[GGA-PBEsol] rhombohedral IrMo [R-3m], (10-10) face, 6.3 Å film: electronic DOS in a window of about ±0.2 eV centered on the Fermi energy = 1.060 states/eV per atom
[DFT-LDA] rhombohedral CuIInP [R3m], (11-20) face, 6.2 Å film: CBM depth below vacuum = 4.50 eV
[PET-MAD-S 1.6 (machine-learned potential)] C15 Au2Na, In substitutional on Au (InAu), 1 in 16: energy of substitution = 0.02 eV
[DFT-LDA] tetragonal Br2CuO2Sr2 [I4/mmm], (100) face, 10.0 Å film (remark: doubtful): electronic DOS in a window of about ±0.2 eV centered on the Fermi energy = 0.272 states/eV per atom
[GGA-PBEsol] monoclinic GePt2Si [P2_1/m], (010) face, 7.3 Å film: surface energy = 1.51 J m⁻²
[revTPSS] monoclinic N4Nb3Ta [Cm], P substitutional on N (PN) (next to 6 Nb), 1 in 12: electronic DOS in a window of about ±0.4 eV centered on the Fermi energy = 0.154 states/eV per atom
[HSE] ScAlN2 [Pna21], (010) surface, 3.4 Å film: VBM depth below vacuum = 4.95 eV
[PBEsol+D3(BJ)] triclinic AsGa6N3P2 [P1], neutral Ga monovacancy (VGa) (site 5 of 6), 24-atom cell: electronic DOS in a window of about ±0.4 eV centered on the Fermi energy = 0.130 states/eV per atom
[GGA-PBE] trigonal CHf4NS2 [P-3m1], neutral N monovacancy (VN), 32-atom cell: average outward relaxation of the first-neighbor shell around the defect = 0.012 Å, greatest distance moved by any host atom = 0.032 Å
[PBE+D3(BJ)] trigonal NbSSe3W [P3m1], vanadium substitutional on W, 1 in 4: energy of substitution = -0.19 eV
[GGA-PBEsol] Hf2CN [Pmmn] (remark: doubtful: it includes the strain energy of another functional's geometry): formation enthalpy = -1.50 eV/atom
[PBE+D3(BJ)] monoclinic PtS3SeTa [Pm], free-standing 2D crystal, 1 layer (remark: doubtful): work function φ = 4.95 eV
[HSE06@PBE] ZnS [Cm], Cd substituting for Zn (site 2 of 5), 1 in 15: computed widest gap in the density of states around E_F = 3.273 eV, computed E_gap (HOMO-LUMO) = 3.273 eV; vs experiment: undoped ZnS (zinc blende, F-43m): band gap = 3.68 eV (direct, bulk)
[PBE+D3] rhombohedral AlGaLa2O6 [R-3]: volume per atom = 11.6 Å^3/atom
[GGA-PBE] orthorhombic C2Ge2SiSn3 [Cmm2]: computed band gap E_g = 0.00 eV
[vdW-DF-cx] rhombohedral yttrium monochloride [R-3m], free-standing 2D crystal, 2 layers: work function φ = 4.63 eV